According to DFT (PBEsol), (La,Gd):ZrO₂, tetragonal P42/nmc, 6.25% La plus 6.25% Gd cation-site substitution with compensating vacancies on 3.12% of O sites (stress-free, one quasi-random Zr28La2Gd2O62 cell) (remark: not checked against measurements) has an ε_∞ (mean) of 5.45.

According to r2SCAN+rVV10, tetragonal (P42/nmc) HfO2 with In on 18.8% of the cation sites and compensating vacancies on 4.69% of the O sites (stress-free, one quasi-random Hf26In6O61 cell) (remark: not checked against measurements; the tetragonal cell is distorted, and is tetragonal only on average) has an ε_∞ (mean) of 4.66.

According to DFT (PBEsol), tetragonal (P42/nmc) ZrO2 with La on 6.25% of the cation sites and compensating vacancies on 1.56% of the O sites (clamped to the polar phase's (001) plane at -3% biaxial strain, in its own lowest orientation, one quasi-random Zr30La2O63 cell) (remark: not checked against measurements) has an ε_∞ (mean) of 5.51.

At the DFT-LDA level, tetragonal (P42/nmc) HfO2 with Sc on 12.5% of the cation sites and compensating vacancies on 3.12% of the O sites (stress-free, one quasi-random Hf28Sc4O62 cell) (remark: not checked against measurements; the tetragonal cell is distorted, and is tetragonal only on average) shows an ε_∞ (mean) of 5.13.

At the DFT (PBEsol) level, tetragonal (P42/nmc) HfO2 with Gd on 12.5% of the cation sites, Ge on 6.25% of the cation sites and compensating vacancies on 3.12% of the O sites (stress-free, one quasi-random Hf26Gd4Ge2O62 cell) (remark: not checked against measurements; the tetragonal cell is distorted, and is tetragonal only on average) shows an ε_∞ (mean) of 5.02.

According to r2SCAN+rVV10, polar orthorhombic (Pca21) HfO2 with Gd on 12.5% of the cation sites, Si on 6.25% of the cation sites and compensating vacancies on 3.12% of the O sites (stress-free, one quasi-random Hf26Gd4Si2O62 cell) (remark: not checked against measurements; the polar phase is strongly distorted) has an ε_∞ (mean) of 4.48.

According to r2SCAN meta-GGA, Hf₀.₅Zr₀.₅O₂:(La,P) in the polar Pca2₁ phase, on 6.25% and 6.25% of cation sites respectively (stress-free, one quasi-random Hf14Zr14La2P2O64 cell) (remark: not checked against measurements; the polar phase is strongly distorted; a more distorted form of the stress-free polar phase is lower) has an ε_∞ (mean) of 4.68.

According to DFT (PBEsol), polar orthorhombic (Pca21) ZrO2 with Yb on 18.8% of the cation sites and compensating vacancies on 4.69% of the O sites (stress-free, one quasi-random Zr26Yb6O61 cell) (remark: not checked against measurements; the polar phase is strongly distorted) has an ε_∞ (mean) of 5.24.

According to r2SCAN+rVV10, polar orthorhombic (Pca21) ZrO2 with Y on 6.25% of the cation sites, Si on 3.12% of the cation sites and compensating vacancies on 1.56% of the O sites (stress-free, one quasi-random Zr29Y2SiO63 cell) (remark: not checked against measurements) has an ε_∞ (mean) of 4.91.

At the DFT (PBEsol) level, polar orthorhombic (Pca21) ZrO2 with Dy on 12.5% of the cation sites and compensating vacancies on 3.12% of the O sites (stress-free, one quasi-random Zr28Dy4O62 cell) (remark: not checked against measurements; a more distorted form of the stress-free polar phase is lower) shows an ε_∞ (mean) of 5.30.

At the DFT-LDA level, Ge-substituted ZrO₂ (monoclinic, P21/c) with a Ge cation fraction of 18.8% (stress-free, one quasi-random Zr26Ge6O64 cell) (remark: not checked against measurements) shows an ε_∞ (mean) of 5.18.

At the r2SCAN+rVV10 level, Si-substituted ZrO₂ (monoclinic, P21/c) with a Si cation fraction of 6.25% (stress-free, one quasi-random Zr30Si2O64 cell) (remark: not checked against measurements) shows an ε_∞ (mean) of 4.75.